Computed values

compound, space group, system, theory, remark, calculated energy gap [eV]
CuAg8, #162, "(0001) facet, 20.8 Å thin film", BEEF-vdW, -, 0.00
Ga2CuPd3, #123, -, r²SCAN+SOC, -, 0.00
Tl2BeGeTe4, #121, -, mTASK, -, 1.44
TiZrHf2S8, #6, "isolated sheet, 2-layer slab", vdW-DF2, -, 0.67
Mo2WTa2S10, #8, "isolated sheet, 2-layer slab", rev-vdW-DF2, -, 0.00
SrYCuSe3, P21/m, "(001) surface, 8.7 Å film", HSE06 hybrid DFT, -, 2.28
AlIn2Zr3, #123, "(110) facet, 6.5 Å thin film", r²SCAN+SOC, -, 0.00
Mg6In2N, Fm-3m, "(111) surface, 20.4 Å film", HSE06 hybrid DFT, -, 0.00
La2Pd4P3, I-4m2, "(100) surface, 6.2 Å film", r²SCAN+SOC, -, 0.00
TiNaCs2Br6, -, "(110) thin film, about 8 Å thick, with chlorine in place of the outermost bromine", HSE06 hybrid DFT, -, 2.88
MoTa2O6, #136, "(001) facet, 17.0 Å thin film", HSE06 hybrid DFT, doubtful: the cell isn't fully relaxed, 0.00
Nb2Ti5, #15, "(001) facet, 5.4 Å thin film", HSE06 hybrid DFT, -, 0.00